Calculated properties

Task: estimate the GW (G₀W₀@r²SCAN) result for HfSe₂ [P-3m1] (start: r²SCAN).
Answer: computed energy band gap 1.14 eV
When it is measured, the band gap is 1.13 eV (CdI2 type, indirect, optical absorption).